Computed values

| Formula | Space group | System | Functional | Remark | HSE06-calculated migration energy Em of Cu_i along the easiest route [eV] |
|---|---|---|---|---|---|
| Si₃₉C₄₁ | P4̄, no. 81 | ion: Cu, by: interstitial, directions: 1 | HSE06 (on a learned potential's structures, which DFT didn't relax again where its forces were small, with any size correction from that potential's own relaxations, and in HSE06's lattice) | here with no correction for the supercell's size | 0.86 |